Simulation summary

TiSi (Pnma), free-standing 1.06 nm diameter [001] nanowire, 30 atoms per repeat, as Ti15Si15, in a competing spin state with moments of up to 0.85 μB that sum to 2.53 μB by r2SCAN (remark: magnetic here, unlike the bulk, perhaps spuriously) -> E − E$_{ref}$ per 30-atom cell (ref. = spin state with local moments up to 0.84 μB and a summed moment of 2.17 μB) 0.002 eV